Computed values

| compound | space group | case | method | result |
|---|---|---|---|---|
| AgCNS | Pnnm | +1.5% biaxial strain in the (001) plane, other dimensions held | r2SCAN meta-GGA | lowest zone-center optical phonon frequency (negative if imaginary) 15.14 cm^-1 |
| KInC2O6 | R-3 | +1.6% biaxial strain in the (0001) plane | r2SCAN+D3(BJ)-ATM | lowest zone-center optical phonon frequency (negative if imaginary) 111.2 cm^-1; mean electronic dielectric constant ε_∞ 2.635; static refractive index n(0) averaged over directions 1.623; birefringence (n_e − n_o) -0.231 |
| MoGeSi | Cmmm | - | GGA-PBEsol | lowest zone-center optical phonon frequency (negative if imaginary) 162.1 cm^-1; λ_ep 0.103; electron mean free path at 300 K 28.59 nm |
| L21 ZrNi2In | - | - | GGA-PBEsol | lowest zone-center optical phonon frequency (negative if imaginary) 105.2 cm^-1 |
| Ba3SrAg4Te6 | Cm | - | PET-OMAD-S (machine-learned potential) | lowest zone-center optical phonon frequency (negative if imaginary) 32.35 cm^-1 |
| β-elemental tin | I41/amd | -1% biaxial strain in the (110) plane | DFT-LDA | lowest zone-center optical phonon frequency (negative if imaginary) 44.15 cm^-1 |
| ZrRuCl6 | P31m | - | vdW-DF2 | lowest zone-center optical phonon frequency (negative if imaginary) 51.30 cm^-1 |
| RhIn2 | P4/mmm | - | BEEF-vdW | lowest zone-center optical phonon frequency (negative if imaginary) 73.96 cm^-1 |
| TiOs2Ge | Fm-3m | - | GGA-PBEsol | lowest zone-center optical phonon frequency (negative if imaginary) 184.8 cm^-1 |
| AuGaSe2 | P-4m2 | - | PBEsol+D3(BJ) | lowest zone-center optical phonon frequency (negative if imaginary) -31.00 cm^-1 |
| YZnAsS | R-3m | - | HSE06+D3(BJ) | lowest zone-center optical phonon frequency (negative if imaginary) 63.44 cm^-1 |
| BaAuSn | P63/mmc | +0.75% biaxial strain in the (11-20) plane | HSE06 hybrid DFT | lowest zone-center optical phonon frequency (negative if imaginary) 29.32 cm^-1 |